1. BaSnS₃ (P6₃/mmc, #194): r2SCAN average electron effective mass 0.68 m0
2. tetragonal thallium indium ditelluride, shear strain of +4.5% between the [100] and [001] directions: GLLB-SC average electron effective mass 0.20 m0
3. ordered Hg₀.₂Zn₀.₈Te (I-4, #82): r2SCAN average electron effective mass 0.09 m0
4. 3R-MoSSe (R3m, #160), biaxial ε∥ = +2%, (0001) plane: GLLB-SC average electron effective mass 0.66 m0